Simulation summary

gas-phase protolysis RhCp(CO)2 + HI → RhI(CO)2 + CpH by ωB97X-D3(BJ) -> newly formed Rh–I bond distance in product 1 2.53 Å, Mayer bond order of the first product's new rhodium–iodine bond 0.92, Rh Hirshfeld charge (first product) 0.21 e, H-C bond length in the second product (bond formed by the reaction) 1.11 Å, Mayer bond order (MBO) of the newly formed H–C bond in the second product 0.92
pair of neutral Ti and Se atoms in vacuum, lowest electronic state found by scalar-relativistic r²SCAN -> HOMO level at 1.2 Å separation -3.39 eV, HOMO level at 1.3 Å separation -3.08 eV, HOMO level at 1.4 Å separation -3.83 eV, HOMO level at 1.5 Å separation -3.76 eV, HOMO level at 1.6 Å separation -3.76 eV, HOMO level at 1.8 Å separation -4.11 eV
beta-gallium oxide, chromium substituting for gallium (Cr_Ga), charge +2, spin 1/2, on the Ga site with 4 O at a mean 1.84 Å, about Cs symmetry by DD-PBE0 on HSE06 geometries -> total spin population on the Cr atoms 1.00 electrons, total spin population on the Ga atoms 0.02 electrons, total spin population on the O atoms -0.03 electrons
the gas-phase dissociative ionization e⁻ + Se(vinyl) → Se⁺ + C2H3 + 2 e⁻ by B2GP-PLYP-D3(BJ)//ωB97X-D3(BJ) (remark: not checked against measurements) -> thermochemical threshold E_th(0 K) 12.79 eV
amorphous HfO2 film surface with an areal OH density of 6.7/nm², reaction O-H* + HfCl4 → O-HfCl3* + HCl at a full inhibitor layer of HCOOH (bound by HCOOH + OH* → CHO2* + H2O; 6.7 per nm²), less one molecule per cell,, 1.19 nm² cell, gas at 10 Pa by transition-state theory on ωB97M-V//r²SCAN+rVV10 (remark: not checked against measurements; from a constrained structure, not a true saddle; one patch of a glass that a learned potential made; with estimated vibrations) -> log10[k(250 °C)/s⁻¹] for the adsorbed precursor state reacting -7.9
capture of a free electron by vapor-phase SiF2(NH2) with dissociation to SiF2⁻ + NH2 by r²SCAN-D4//ωB97X-D3(BJ) (remark: not checked against measurements) -> thermochemical threshold E_th(0 K) 2.24 eV
H3O⁺-mediated acid hydrolysis of SiH3-Cl at the silicon–chlorine bond in aqueous media, 3 further explicit waters, etchant at 1 mol/L, associative path by LC-ωPBE-D3(BJ)/SMD//B3LYP-D4 (remark: this method missed its lab check; no saddle was found, so a constrained structure stands in for it; probably too high, as the hydronium must stay beside the bond) -> Gibbs free energy change at 25 °C from the separated reactants to transition state 1 (Si-O bond-forming step) 53.1 kJ/mol
Cl-Si(111) surface, reaction GeCl2(g) + Cl* → GeCl3* (insertion in a surface bond) at a surface Si atom, 1.15 nm² cell by transition-state theory on HSE06-D3(BJ)//r²SCAN+rVV10 with a CCSD(T) cluster correction (remark: not checked against measurements) -> base-10 logarithm of the forward reaction rate (s⁻¹ per vacant site) for the gaseous reactant at 1 Torr and 400 °C -10.0, base-10 logarithm of the forward reaction rate (s⁻¹ per vacant site) for the gaseous reactant at 1 Torr and 600 °C -7.5, base-10 logarithm of the forward reaction rate (s⁻¹ per vacant site) for the gaseous reactant at 1 Torr and 800 °C -5.9, base-10 logarithm of the forward reaction rate (s⁻¹ per vacant site) for the gaseous reactant at 1 Torr and 1000 °C -4.8, decadic logarithm of the unimolecular rate constant (s⁻¹) for reaction of the adsorbed complex at 400 °C -1.5, decadic logarithm of the unimolecular rate constant (s⁻¹) for reaction of the adsorbed complex at 600 °C 1.4
L12 TiPd3, r2SCAN structure by HSE06 + Boltzmann transport with a constant relaxation time (remark: the same calculation in r2SCAN missed its lab check on Hall coefficients for a constant mean free path; the mean Hall coefficient's sign depends on the scattering that is assumed) -> weak-field ordinary Hall coefficient at 295 K 14.4 ×10⁻¹⁰ m³/C
HfO2:Cr (Pca2₁, 6.25% cation-site substitution, 1.56% of O sites vacant for charge balance), stress-free, one quasi-random Hf30Cr2O63 cell by r²SCAN+rVV10 -> effective coordination number around Cr 5.4, mean interatomic distance from Cr to its bonded neighbors 2.004 Å, effective coordination number around Hf 6.6, mean interatomic distance from Hf to its bonded neighbors 2.125 Å, effective coordination number around O 3.4, mean interatomic distance from O to its bonded neighbors 2.117 Å
amorphous In-Ga-Zn-O (In:Ga:Zn = 3:1:1), O atom (bonded to 3 In and 1 Ga; 2.54 Å from the defect) at an O vacancy holding one H (charge +1; as H on metal; the missing O was bonded to 3 In and 1 Ga; nearest metals Ga at 2.0 Å, In at 2.3 Å, In at 2.4 Å, In at 2.5 Å and In at 2.9 Å) by HSE06 on r²SCAN geometries (remark: such values missed their lab check; a learned potential made the glass) -> C_Q(¹⁷O) -1.88 MHz
cubic CoSi (cobalt monosilicide) (space group P213), randomly placed Si atoms on Co sites, 3.1 per 100 lattice sites, or 6% of the Co sites by DFT (PBEsol) -> atomic RMSD from ideal lattice sites 0.11 Å, largest principal strain against the perfect crystal at equal volume (in any cell, uncertain by up to 2 points) 0.5 %
amorphous Si3N4 with 4.3 NH2 and 4.3 NH per nm², Si2Cl6 adsorbed, 1.16 nm² cell by rev-vdW-DF2//r²SCAN+rVV10 (remark: not checked against measurements; includes a surface proton's move; one patch of a glass that a learned potential made; the slab has a lower form) -> non-dissociative adsorption energy (negative if bound) -1.15 eV
GaAs (gallium arsenide), aluminum at an interstitial site (Al_i) by DD-RSH-CAM (remark: a lower state may be missing; this method missed its lab check) -> minimum stable charge state 0.00 e
Σ3 (22-1)/(001)[1-10] ATGB in fcc Ir by DFT (r2SCAN) (remark: not checked against measurements) -> work of separation of the interface 4.62 J/m²
bare amorphous InGaZnO4, C atom (bonded to 3 H and C; C-C 1.53 Å; one of 3 alike) of intact adsorbed SiH3(NiPr2), coverage 0.86 per nm² by r²SCAN ΔSCF on r²SCAN+rVV10 geometries (remark: not checked against measurements; one small patch, and a learned potential made the glass; partly dissociated, with a bond stretched by over 18%; at best metastable, as a reacted form is lower; a bond of the surface opens) -> C 1s binding energy shift relative to C bonded to 3 H and C in gas-phase SiH3(NiPr2) 0.73 eV, C 1s BE shift due to initial-state effects (ref. C bound to 3 H and C in SiH3(NiPr2) vapour) 1.58 eV, relaxation contribution to the C 1s chemical shift, referenced to carbon bonded to 3 H and one C in the free SiH3(NiPr2) molecule -0.85 eV